HSE06@PBE gives the (100) surface of InGaAlN3 (P21) (9.8 Å film) an ionization energy of 6.36 eV.
rSCAN predicts that a (1 0 0)-oriented surface of tetragonal Al₃As₂Sb (I-4m2) (6.3 Å film) has an ionization energy of 5.23 eV.
DFT (LDA) gives a sheet of rhombohedral GeSb₂Se₄ (R3m) (1 layer) (remark: doubtful) an ionization energy of 5.92 eV.
DFT (LDA) predicts that a (11-20)-oriented surface of 9R-zinc(II) sulfide (R3m) (5.8 Å film) has an ionization energy of 6.17 eV. In experiments on ZnS (phase not stated), the ionisation energy is 7.5 eV.
WC gives a (11-20)-oriented surface of monoclinic In₃Ga₂As₅ (Cm) (8.4 Å film) an ionization energy of 4.93 eV.
DFT (LDA) gives a sheet of 2H-stannic sulfide (3 layers) an ionization energy of 6.74 eV. As measured, SnS2 (P-3m1) has an ionisation energy of 6.54 eV.
HSE06@PBE gives a (10-10)-oriented surface of wurtzite aluminium nitride (8.1 Å film) an ionization energy of 6.51 eV. Experiment gives AlN (P63mc) an ionisation energy of 9.5 eV (air-exposed epitaxial film, unchanged after sputter and anneal, synchrotron ARUPS).
DFT (LDA) predicts that a sheet of Pt2Se3Te (P3m1) (1 layer) (remark: doubtful) has an ionization energy of 5.21 eV.